* CdRhPdZn [F4̄3m, cubic]: r2SCAN V/N 15.1 A^3/atom
* Cu₂HgSnTe₄ [I4̄2m, tetragonal], +2.25% biaxial strain parallel to (001): LDA V/N 28.8 A^3/atom
* MgZnCl2 [C2/m]: HSE06 V/N 29.6 A^3/atom
* TaVN₂ [P31m, trigonal]: HISS V/N 10.1 A^3/atom